First-principles data

MgO/ZnO superlattice (rock salt, (001) orientation), repeating sequence of 3 then 1 cation planes, unstressed cell / HSE06 on r²SCAN+rVV10 geometries (remark: not checked against measurements) / E − [0.75 E(rs-MgO) + 0.25 E(wz-ZnO)]: 64.0 meV per formula unit